DFT results

Compound  Space group  System  Method  Depth of the Ce³⁺ 5d level below the conduction band minimum [eV]
orthorhombic Gd3Al4SiO11N  F222, #22  site: Gd4  PBEsol, at the excited state's structure  0.57